formula, symmetry, case, theory, remark, result
hydroxylated MgO(111) with 13.1 bridging OH groups per nm², -, "band of the O-H stretch of OH bonded to three Mg (9 modes per cell) at the reacting site before the step O-H* + Hf(NMe2)4 → O-Hf(NMe2)3* + HNMe2, lateral cell size 0.9 nm²", rev-vdW-DF2, such values missed their lab check in r2SCAN+rVV10, harmonic wavenumber (intensity-weighted mean) 3779 cm-1
surface reaction HCOOH* → COOH* + H* over Rh(111) in the presence of 1.9 adsorbed acac groups per nm², -, "1.57 nm² cell, acac: acetylacetonate", optB88-vdW//rev-vdW-DF2, not checked against measurements, reaction energy (each species adsorbed separately) -0.70 eV
amorphous InGaZnO4 (cooled at 270 K/ps), -, "In atom (neighbours O at 2.07, 2.16, 2.18, 2.33 and 2.34 Å; H at 1.88 Å; nearest metal Ga at 2.96 Å; 1.88 Å from the defect) at an O vacancy holding one H (charge 0; as H on metal; the missing O was bonded to 2 In and 1 Ga; nearest metals In at 2.0 Å, In at 2.1 Å, Ga at 2.2 Å, Ga at 3.4 Å and In at 3.5 Å)", HSE06 on r2SCAN geometries, not checked against measurements; a learned potential made the glass; the structure isn't a minimum in HSE06; this method's Ga and In couplings were 30 to 70% too small in two measured radicals; the isotropic part lacks core polarization; this form is never the stable one in HSE06, isotropic ¹¹⁵In hyperfine coupling 826 MHz; principal ¹¹⁵In hyperfine value (smallest in size) 783 MHz; principal ¹¹⁵In hyperfine value (middle in size) 783 MHz; principal ¹¹⁵In hyperfine value (largest in size) 913 MHz
"Si3H8* → SiH3SiH2* + SiH3* over CoSi(100) terminated by Co and Si, CH2CHCH2 precoverage 3.4 nm⁻²", -, simulation cell of 1.17 nm² in the surface plane, RPBE//rev-vdW-DF2, "not checked against measurements; the layer rearranges into a higher form than its reference, and a lower one may exist; it may split as it lands", reaction energy (each species adsorbed separately) -0.11 eV
Al6Re, "Cmcm, no. 63", Al excess of 0.2 at.%, r2SCAN + transition-state theory with r2SCAN vibrations, this method missed its lab check on diffusion in compounds; a lower path may exist; may depend on the cell's size, Arrhenius activation energy at 300 °C of the net-transport (not tracer) diffusivity of Re (along c) 3.93 eV; log10 of the net-transport (not tracer) diffusivity of Re in cm²/s at 100 °C (along c) -55.7; log10 of the net-transport (not tracer) diffusivity of Re in cm²/s at 300 °C (along c) -37.1; log10 of the net-transport (not tracer) diffusivity of Re in cm²/s at 400 °C (along c) -32.0; prefactor of the net-transport (not tracer) diffusivity of Re (along c) 0.003 cm²/s; activation volume of the net-transport (not tracer) diffusivity of Re (along c) 1.06 atomic volumes
O-site N with added F close to the a-HfO2/a-In2O3 interface, -, "0.6 Å deep in a-In2O3, measured from interface 1", DFT (r2SCAN), one site in one model; shallow levels aren't counted; the defect moves or rebonds away from this site; a more oxidized form may be more stable; its depth differs with its charge, stable charge across the gap of amorphous In2O3 4 e
a single Al adatom on Zr(0001), -, -, r2SCAN+rVV10, this method missed its lab check on barriers; the slab's magnetism may be an artefact, hopping diffusion barrier in the easiest direction 0.157 eV
CaF2(111) facet, -, "reaction Ca(OCH3)* + F* + CH3OH(g) → Ca(OCH3)2* + HF(g) at a top Ca atom (originally bonded to 7 F), lateral cell area of 1.52 nm²", RPBE//r2SCAN+rVV10, not checked against measurements, reaction energy of the ligand's uptake 0.93 eV
anatase titanium(IV) oxide, -, gold on the titanium site (Au_Ti), hybrid DFT (HSE06), -, "distance from the Au atom to its nearest neighbour, O (charge +1) 1.96 Å; displacement of the Au atom from the lattice site (charge +1) 0.00 Å; distance from the Au atom to its nearest neighbour, O (charge -1) 1.93 Å; displacement of the Au atom from the lattice site (charge -1) 0.75 Å"
gaseous ScPhCl, -, name: chloro(phenyl)scandium, ωB97M-V//ωB97X-D3(BJ), not checked against measurements; spin-contaminated, adiabatic electron affinity (the anion is rearranged) 1.06 eV
gaseous AlMe(OH)2, -, name: dihydroxo(methyl)aluminium, binary-encounter-Bethe (BEB) theory on G0W0 levels//ωB97X-D3(BJ), this method missed its lab check, peak total electron-impact ionization cross section 9.90 Å²
amorphous indium gallium oxide with an atomic In:Ga ratio of 2:1, -, "O atom (bonded to 4 In; 3.81 Å from the defect) at an O vacancy holding one H (charge -1; as H on metal; the missing O was bonded to 2 In and 1 Ga; nearest metals Ga at 1.6 Å, In at 1.9 Å, In at 2.4 Å, In at 3.1 Å and Ga at 3.1 Å)", DFT (r2SCAN), "not checked against measurements; a learned potential made the glass; metals trap two of the electrons, and in HSE06 such forms are almost never as stable as charge +1; without the cell's charged background, about 0.2 eV higher per unit of positive charge; with the core hole its sign may differ", initial-state O 1s binding-energy shift (relative to its element's mean in the defect-free film) 0.15 eV; initial-state O 1s binding-energy shift (relative to the same atom without the defect) 0.03 eV